1. NiAl₅ (P3̄m1, #164), (101̄0) slab, 4.9 Å thick layer: HSE06 (remark: doubtful: it includes the strain energy of another functional's geometry) surface energy per unit area 1.06 J/m²
2. YCu4Zn2 (I4/mmm), (100) surface, 9.5 Å film: vdW-DF-cx (remark: doubtful: it includes the strain energy of another functional's geometry) surface energy per unit area 2.03 J/m²
3. Sr₃Al₂Sn₂ (Immm, #71), (100) slab, 8.9 Å thick layer: r²SCAN surface energy per unit area 0.88 J/m²
4. VMo₂ (C2/m, #12), (001) slab, 17.4 Å thick layer: r²SCAN surface energy per unit area 2.99 J/m²